Simulation summary

## TiHfCN (R3m), (11-20) surface, 6.3 Å film
SevenNet-l3i5 (machine-learned potential) results
surface energy: 2.66 J/m2

## Al3Ag (Pm-3m), (111) surface, 11.6 Å film
EAM (force field) results
surface energy: 0.95 J/m2

## beta-Si3N4 (P63/m), (0001) surface, 7.3 Å film
PBE results
surface energy: 2.68 J/m2
measured: Si3N4 (phase not stated): mean surface energy = 1.8 J/m² (clean powder)

## W2GeSi3 (Cmmm), (010) surface, 7.9 Å film
SevenNet-0 (machine-learned potential) results
surface energy: 0.89 J/m2

## (0001)-oriented quartz-type GeO₂ surface, 9.4 Å thick film
LDA results
surface energy: 1.15 J/m2

## (0001)-oriented corundum-type Ga₂O₃ surface, 4.5 Å thick film
LDA results
remark: doubtful: it includes the strain energy of another functional's geometry
surface energy: 1.26 J/m2

## HgZnSe2 (P63mc), (10-10) surface, 7.3 Å film
PBE results
surface energy: 0.21 J/m2

## (112̄0)-oriented L11 PtPd surface, 7.0 Å thick film
EAM (force field) results
surface energy: 2.21 J/m2

## PtPdSi (platinum palladium silicide) (I4̄m2, tetragonal), (100) surface plane, 10.1 Å thick film
LDA results
remark: doubtful: it includes the strain energy of another functional's geometry
surface energy: 1.60 J/m2

## B2 RhAl (Pm-3m), (110) surface, 8.5 Å film
MACE-MPA-0 (machine-learned potential) results
surface energy: 1.86 J/m2

## TiS (P63/mmc), (10-10) surface, 5.5 Å film
MACE-MPA-0 (machine-learned potential) results
surface energy: 0.86 J/m2

## (101̄0)-oriented Cd₃Se₂Te surface (P6₃mc, hexagonal), 11.4 Å thick film
PBEsol results
surface energy: 0.25 J/m2

## dhcp K (P63/mmc), (10-10) surface, 12.2 Å film
PBE results
surface energy: 0.11 J/m2
measured: K (Im-3m): mean surface energy = 0.12 J/m²

## CrFeB₂ (chromium iron boride) (Pmc2₁, orthorhombic), (010) surface plane, 4.1 Å thick film
PET-OMat-S (machine-learned potential) results
surface energy: 3.11 J/m2

## (010)-oriented Ga surface (Cmce, orthorhombic), 11.6 Å thick film
LDA results
remark: doubtful: it includes the strain energy of another functional's geometry
surface energy: 1.13 J/m2
measured: Ga (Cmce): mean surface energy = 0.77 J/m² (293 K)

## ZrTiO₄ (zirconium titanium oxide) (P2/c, monoclinic), (001) surface plane, 10.3 Å thick film
PET-OMat-S (machine-learned potential) results
surface energy: 0.97 J/m2

## (001)-oriented Mo₃Ge₂Si₄ surface (C2/m, monoclinic), 18.6 Å thick film
PBE results
surface energy: 1.74 J/m2

## Fe₂CoPd intermetallic (P4/mmm, tetragonal), (110) surface plane, 3.8 Å thick film
PBE results
remark: doubtful: it includes the strain energy of another functional's geometry
surface energy: 1.92 J/m2

## (100)-oriented CuSbS₂ surface (Pmn2₁, orthorhombic), 7.7 Å thick film
PBEsol results
surface energy: 0.23 J/m2

## Na4IrO4 (I4/m), (001) surface, 4.8 Å film
SevenNet-0 (machine-learned potential) results
surface energy: 0.39 J/m2

## PtAgCu₂ intermetallic (Pmm2, orthorhombic), (110) surface plane, 6.6 Å thick film
r²SCAN results
surface energy: 1.29 J/m2

## IrPt (Pmmn), (010) surface, 5.8 Å film
r²SCAN results
remark: doubtful: it includes the strain energy of another functional's geometry
surface energy: 2.57 J/m2

## ZrTiN₂ (zirconium titanium nitride) (R3̄m, rhombohedral), (101̄0) surface plane, 4.5 Å thick film
PET-OMat-S (machine-learned potential) results
surface energy: 2.46 J/m2

## (110)-oriented CsCl-type YCu surface, 14.5 Å thick film
PET-OMat-S (machine-learned potential) results
surface energy: 0.89 J/m2

## HfW₂TiO₈ (hafnium tungsten titanium oxide) (Cmmm, orthorhombic), (010) surface plane, 6.9 Å thick film
PBE results
remark: doubtful: it includes the strain energy of another functional's geometry
surface energy: 0.82 J/m2

## TiSi (Cmmm), (010) surface, 16.5 Å film
PBEsol results
surface energy: 1.36 J/m2

## PbCdTe₂ (lead cadmium telluride) (R3̄m, rhombohedral), (112̄0) surface plane, 8.8 Å thick film
PBEsol results
surface energy: 0.29 J/m2

## AlCo (P-6m2), (11-20) surface, 8.1 Å film
PBE results
remark: doubtful: it includes the strain energy of another functional's geometry
surface energy: 2.18 J/m2

## (001)-oriented fcc Ti surface, 12.3 Å thick film
PW91 results
remark: doubtful: it includes the strain energy of another functional's geometry
surface energy: 1.60 J/m2
measured: Ti (phase not stated): mean surface energy = 1.7 J/m² (high temperature, printed temperature unit doubtful)

## (100)-oriented IrSbTe surface (Pca2₁, orthorhombic), 9.6 Å thick film
PBEsol results
surface energy: 1.17 J/m2

## SrMg₂Bi₂ intermetallic (P3̄m1, trigonal), (112̄0) surface plane, 9.6 Å thick film
PBEsol results
surface energy: 0.58 J/m2

## (100)-oriented GeSi₂C₂Sn surface (I4̄m2, tetragonal), 7.0 Å thick film
PBE results
surface energy: 1.17 J/m2